Simulation summary

* CaAu6Al4 (P-6m2), compare: mixture: BEEF-vdW against the same mixture relaxed again E(compound) − E(competing-phase mixture) in BEEF-vdW 25 meV/atom
* Bi5Ir2O12 (C2/m), compare: mixture: BEEF-vdW against the same mixture relaxed again E(compound) − E(competing-phase mixture) in BEEF-vdW 20 meV/atom
* α-LiBi, compare: mixture: BEEF-vdW against the same mixture relaxed again E(compound) − E(competing-phase mixture) in BEEF-vdW 7 meV/atom